{"formula": "reaction Ru(C2H5)Cp(CO)2* → Ru(C2H5)(CO)2* + (Cp)* on Ru(0001) precovered with 3.8 NH per nm²", "case": "in-plane cell area 1.59 nm²", "xc": "r²SCAN+rVV10//rev-vdW-DF2", "remark": "the same calculation in rev-vdW-DF2 missed its lab check on clean surfaces' barriers; DFT didn't follow the whole path", "energy barrier for the surface reaction from the adsorbed initial state [eV]": 0.61, "saddle-point energy with respect to the gaseous reactant [eV]": -2.15}
{"formula": "reaction Rh(acac)(cod)* → Rh(CH3C(O)CHC(CH2)O)(cod)* + H* on Rh(211) precovered with 5.6 CH3 per nm²", "case": "1.78 nm² cell, acac: acetylacetonate, cod: 1,5-cyclooctadiene", "xc": "r²SCAN+rVV10//rev-vdW-DF2", "remark": "the same calculation in rev-vdW-DF2 missed its lab check on clean surfaces' barriers; the slab's lower magnetic state isn't used", "energy barrier for the surface reaction from the adsorbed initial state [eV]": 1.04, "saddle-point energy with respect to the gaseous reactant [eV]": -0.58}